{"compound": "Sc6SeS5", "space_group": "C2/m", "method": "r2SCAN", "principal component of the electric field gradient at the selenium site [×10²¹ V/m²]": -0.59, "Se-site field-gradient asymmetry parameter": 0.52}
{"compound": "Ba2Cu2Ga", "space_group": "R-3m", "method": "r²SCAN+rVV10", "real part of the dielectric function at 633 nm": -2.9, "ε_2 at 633 nm": 8.9}
{"compound": "La2SiTe", "space_group": "R-3m", "method": "r²SCAN+rVV10", "real part of the dielectric function at 633 nm": 6.3, "ε_2 at 633 nm": 6.7}
{"compound": "CeIr2B2C", "space_group": "I4/mmm", "method": "r2SCAN", "N(E_F) [per eV per atom]": 0.31}
{"compound": "CoIrSb2Zr2", "space_group": "Pm", "method": "r2SCAN", "electron effective mass m* [m0]": 2.30}
{"compound": "BiMg5Pd6", "space_group": "Cmmm", "method": "r2SCAN", "Bader partial charge averaged over Mg sites [e]": 1.59, "Bader partial charge averaged over Pd sites [e]": -1.34, "Bader partial charge averaged over Bi sites [e]": 0.07}
{"compound": "FeIr12Mn3", "space_group": "P4/mmm", "method": "r2SCAN", "μ_0M [T]": 0.045, "spin polarization of the density of states at the Fermi level [%]": -9}
{"compound": "Te6Y5", "space_group": "C2/m", "method": "r²SCAN+rVV10", "unscreened free-carrier plasma energy ħω_p [eV]": 3.83, "minimum principal-axis bare plasma energy ħω_p,min [eV]": 3.50, "lowest plasmon frequency [eV]": 1.59, "width of the transparent window on the high-energy side of the plasmon [eV]": 0.34, "α_s (opaque sample) [%]": 60, "T_lum (film thickness 10 nm) [%]": 74}